DFT results

Within r2SCAN ΔSCF on r2SCAN+rVV10 geometries, a C atom (bonded to 3 H and C; one of 2 alike) of intact adsorbed AlMe2(OiPr) on siloxane-bridged α-quartz SiO2(0001), bare (surface coverage 0.70 nm⁻²) (remark: its lab check passed, but had no case like this) is found to have a C 1s BE (vs. E_vac of the adsorbate-free surface, one-point calibration to experiment) of 290.57 eV.

A C atom (in C5HF6O2; bonded to H and 2 C) of reacted hexafluoroacetylacetone (enol) (split into C5HF6O2 (on Hf) and H (on O)) on aminated monoclinic HfO2(001), with 3.8 bridging NH2 and 3.8 bridging OH per nm² (coverage 0.95 per nm²) was studied in r2SCAN ΔSCF on r2SCAN+rVV10 geometries (remark: its lab check passed, but had no case like this; the surface is metastable, as it has a lower form; other products may be lower), where its C 1s BE (vs. E_vac of the adsorbate-free surface, one-point calibration to experiment) equals 289.25 eV.

Within HSE06 ΔSCF on r2SCAN+rVV10 geometries, a C atom (in a molecule with no bond to the surface; bonded to H, C and N; one of 2 alike) of intact adsorbed 1,3-dimethylimidazol-2-ylidene on hydroxylated (0001) surface of α-Al2O3 with a bridging OH density of 15.3 nm⁻² (surface coverage 0.73 nm⁻²) is found to have a C 1s BE (vs. E_vac of the adsorbate-free surface, one-point calibration to experiment) of 290.70 eV.